DFT results

FeNbTe3 in P21/m by r2SCAN+rVV10 => K<sub>0</sub> 28 GPa
CdGd<sub>2</sub>Se<sub>4</sub> in Fd-3m, no. 227, (311) slab by r2SCAN+rVV10 => surface energy per unit area 0.7 J/m^2
Co<sub>5</sub>Ga<sub>2</sub>Mn in I4/mmm, no. 139, (114) slab by r2SCAN => surface energy per unit area 2.0 J/m^2
Fe3Pt4Al in P4/mmm by r2SCAN => E<sub>f</sub> -0.5 eV/atom